DFT results

ZrF4 in amorphous form, reaction Zr(C2H5)* + 3 F* → Zr vacancy + ZrF3(C2H5)(g) at a top Zr atom (originally bonded to 6 F), simulation cell with a 1.39 nm² cross-section parallel to the surface
functional: rev-vdW-DF2//r²SCAN+rVV10
remark: not checked against measurements; one site of one small amorphous model
energy to desorb the etch product: 2.53 eV

fluorine-terminated m-ZrO2(-111) with a F surface density of 18.0 nm⁻², reaction Zr(NMe2)2* + 2 F* → Zr vacancy + ZrF2(NMe2)2(g) at a top Zr atom (originally bonded to 6 F; already out on the surface, 6.4 Å from its lattice site), reconstructed surface, 1.33 nm² cell
functional: r²SCAN+rVV10
remark: not checked against measurements; includes a rearrangement of the surface; the surface has many rebuilt forms, and lower ones may exist; the surface is metastable, as it has a lower form
energy to desorb the etch product: 3.18 eV